Task: estimate the LAK on r2SCAN geometries result for an O atom (bonded to 3 Ga and 1 Zn; to 2 Ga and 2 Zn without the defect; 3.92 Å from the defect) at an O vacancy holding two H (charge +2; as one H on metal and a hydroxyl; the missing O was bonded to 2 Ga and 1 Zn; nearest metals Ga at 1.5 Å, Zn at 2.4 Å, Ga at 2.5 Å, Zn at 3.1 Å and Zn at 3.3 Å) in amorphous Ga-Zn oxide (Ga:Zn = 1:1) (remark: such values missed their lab check; a learned potential made the glass).
Answer: quadrupole coupling C_Q of ¹⁷O 2.64 MHz

Q: What does DFT-r2SCAN give for an O atom (bonded to 2 In and 2 Ga; 2.61 Å from the defect) at an O vacancy (charge 0; the missing O was bonded to 3 In; nearest metals In at 1.7 Å, In at 2.1 Å, In at 2.5 Å, In at 3.1 Å and In at 3.1 Å) in amorphous 4:1:1 indium-gallium-zinc oxide (remark: such values missed their lab check; a learned potential made the glass; it may ionize in a larger cell)?
A: The quadrupole coupling C_Q of ¹⁷O is -3.58 MHz and the field-gradient asymmetry η is 0.52.

Task: estimate the LAK on r2SCAN geometries result for an O atom (bonded to 1 In and 2 Ga; 2.99 Å from the defect) at interstitial H (charge -1; as a hydroxyl; nearest metals Ga at 2.5 Å, Ga at 2.5 Å, Ga at 2.7 Å, Ga at 2.9 Å and Zn at 2.9 Å) in amorphous In-Ga-Zn oxide (In:Ga:Zn = 1:4:1) (remark: such values missed their lab check; a learned potential made the glass; metals trap two of the electrons, and in HSE06 such forms are almost never as stable as charge +1; includes a lasting rearrangement of the glass).
Answer: quadrupole coupling C_Q of ¹⁷O 3.94 MHz

Task: estimate the LAK on r2SCAN geometries result for an O atom (bonded to 3 In and 1 Zn at 1.98 to 2.25 Å) in amorphous In-Zn oxide (In:Zn = 5:1) (defect-free, quenched sample 7) (remark: such values missed their lab check; a learned potential made the glass).
Answer: quadrupole coupling C_Q of ¹⁷O 1.60 MHz

Q: What does LAK on r2SCAN geometries give for an O atom (bonded to 1 In and 2 Ga; 3.05 Å from the defect) at an O vacancy (charge 0; the missing O was bonded to 3 Ga; nearest metals Ga at 1.5 Å, Ga at 1.6 Å, Ga at 2.1 Å, Ga at 3.3 Å and Ga at 3.4 Å) in amorphous In-Ga mixed oxide with a molar In-to-Ga ratio of 1:5 (remark: such values missed their lab check; a learned potential made the glass; the sign means little, as η is near 1)?
A: The quadrupole coupling C_Q of ¹⁷O is 3.51 MHz.

Task: estimate the DFT-r2SCAN result for an O atom (bonded to 2 In and 1 Ga; 2.31 Å from the defect) at interstitial H (charge -1; as a hydroxyl; nearest metals Ga at 2.6 Å, Ga at 2.6 Å, In at 2.6 Å, Ga at 2.6 Å and In at 2.7 Å) in amorphous 3:2:1 indium-gallium-zinc oxide (remark: such values missed their lab check; a learned potential made the glass; it may ionize in a larger cell; metals trap two of the electrons, and in HSE06 such forms are almost never as stable as charge +1).
Answer: quadrupole coupling C_Q of ¹⁷O 4.92 MHz and field-gradient asymmetry η 0.78

Q: What does LAK on r2SCAN geometries give for an O atom (bonded to 3 Ga; 3.84 Å from the defect) at an O vacancy (charge +2; the missing O was bonded to 3 Ga; nearest metals Ga at 2.0 Å, Ga at 2.1 Å, Ga at 2.7 Å, Ga at 2.9 Å and Ga at 3.3 Å) in amorphous Ga-Zn mixed oxide with a molar Ga-to-Zn ratio of 5:1 (remark: such values missed their lab check; a learned potential made the glass; includes a lasting rearrangement of the glass)?
A: The quadrupole coupling C_Q of ¹⁷O is 4.81 MHz.

Task: estimate the HSE06 on r2SCAN geometries result for an O atom (bonded to 2 In and 2 Ga; 3.98 Å from the defect) at interstitial H (charge -1; as H on metal; nearest metals Ga at 1.5 Å, Ga at 2.8 Å, Ga at 3.0 Å, Ga at 3.3 Å and In at 3.4 Å) in amorphous In-Ga mixed oxide with a molar In-to-Ga ratio of 1:2 (remark: such values missed their lab check; a learned potential made the glass; usually not the lowest form at this charge; the sign means little, as η is near 1).
Answer: quadrupole coupling C_Q of ¹⁷O -3.94 MHz

Q: What does LAK on r2SCAN geometries give for an O atom (bonded to 2 Ga at 1.79 to 1.82 Å) in amorphous Ga-Zn oxide (Ga:Zn = 2:1) (defect-free, quenched sample 7) (remark: such values missed their lab check; a learned potential made the glass)?
A: The quadrupole coupling C_Q of ¹⁷O is 4.36 MHz.

Task: estimate the HSE06 on r2SCAN geometries result for an O atom (bonded to 3 In and 1 Zn; to 3 In and 2 Zn without the defect; 3.20 Å from the defect) at an O vacancy (charge 0; the missing O was bonded to 3 In and 2 Zn; nearest metals Zn at 1.6 Å, In at 1.9 Å, In at 2.4 Å, Zn at 2.4 Å and In at 2.7 Å) in amorphous In-Zn mixed oxide with a molar In-to-Zn ratio of 1:2 (remark: such values missed their lab check; a learned potential made the glass; includes a lasting rearrangement of the glass).
Answer: quadrupole coupling C_Q of ¹⁷O 2.24 MHz

Task: estimate the LAK on r2SCAN geometries result for an O atom (bonded to 4 In; 3.68 Å from the defect) at an O vacancy holding one H (charge -1; as H on metal; the missing O was bonded to 2 In and 2 Zn; nearest metals In at 1.7 Å, Zn at 1.9 Å, In at 2.1 Å, Zn at 2.4 Å and Ga at 3.4 Å) in amorphous InGaZnO₄ generated with a cooling rate of 3 K/ps (remark: such values missed their lab check; a learned potential made the glass; it may ionize in a larger cell; metals trap two of the electrons, and in HSE06 such forms are almost never as stable as charge +1; the sign means little, as η is near 1).
Answer: quadrupole coupling C_Q of ¹⁷O -1.54 MHz

Task: estimate the DFT-r2SCAN result for an O atom (bonded to 3 In and 1 Zn; 2.14 Å from the defect) at an O vacancy with one H 3.4 Å away (charge -1; as H on metal; the missing O was bonded to 3 In and 1 Zn; the metals nearest to the vacant site are Zn at 1.6 Å, In at 1.9 Å, In at 1.9 Å, In at 2.8 Å and In at 3.4 Å) in amorphous In-Zn mixed oxide with a molar In-to-Zn ratio of 1:1 (remark: such values missed their lab check; a learned potential made the glass; it may ionize in a larger cell; metals trap two of the electrons, and in HSE06 such forms are almost never as stable as charge +1).
Answer: quadrupole coupling C_Q of ¹⁷O 3.46 MHz and field-gradient asymmetry η 0.47

Q: What does DFT-r2SCAN give for an O atom (bonded to 2 In and 2 Ga; 3.30 Å from the defect) at interstitial H (charge +1; as a hydroxyl; nearest metals In at 2.3 Å, Ga at 2.4 Å, Ga at 2.7 Å, In at 3.0 Å and In at 3.2 Å) in amorphous In-Ga oxide (In:Ga = 2:1) (remark: such values missed their lab check; a learned potential made the glass; the sign means little, as η is near 1)?
A: The quadrupole coupling C_Q of ¹⁷O is -2.07 MHz and the field-gradient asymmetry η is 0.95.

Task: estimate the DFT-r2SCAN result for an O atom (bonded to 2 In, 1 Ga and 1 Zn; 3.19 Å from the defect) at an O vacancy (charge +2; the missing O was bonded to 2 In and 2 Zn; nearest metals In at 1.8 Å, Zn at 2.0 Å, Zn at 2.3 Å, In at 3.0 Å and Ga at 3.3 Å) in amorphous 2:3:1 indium-gallium-zinc oxide (remark: such values missed their lab check; a learned potential made the glass).
Answer: quadrupole coupling C_Q of ¹⁷O 3.32 MHz and field-gradient asymmetry η 0.75

Task: estimate the DFT-r2SCAN result for an O atom (of a hydroxyl; neighbours In at 2.14 Å (which has 5 O), In at 2.19 Å (5 O), In at 2.34 Å (5 O); H at 1.020 Å; 1.02 Å from the defect) at interstitial H (charge -1; as a hydroxyl; nearest metals Ga at 2.5 Å, In at 2.5 Å, In at 2.7 Å, In at 2.7 Å and In at 2.8 Å) in amorphous In-Ga mixed oxide with a molar In-to-Ga ratio of 1:1 (remark: such values missed their lab check; a learned potential made the glass; it may ionize in a larger cell; metals trap two of the electrons, and in HSE06 such forms are almost never as stable as charge +1; includes a lasting rearrangement of the glass; the sign means little, as η is near 1).
Answer: quadrupole coupling C_Q of ¹⁷O -3.15 MHz and field-gradient asymmetry η 0.94

Q: What does DFT-r2SCAN give for an O atom (bonded to 2 In and 2 Zn; 2.89 Å from the defect) at an O vacancy with one H 2.4 Å away (charge -1; as H on metal; the missing O was bonded to 1 In and 3 Zn; the metals nearest to the vacant site are In at 1.7 Å, Zn at 1.8 Å, Zn at 2.0 Å, Zn at 2.3 Å and In at 3.3 Å) in amorphous In-Zn mixed oxide with a molar In-to-Zn ratio of 1:3 (remark: such values missed their lab check; a learned potential made the glass; it may ionize in a larger cell; metals trap two of the electrons, and in HSE06 such forms are almost never as stable as charge +1)?
A: The quadrupole coupling C_Q of ¹⁷O is -2.79 MHz and the field-gradient asymmetry η is 0.10.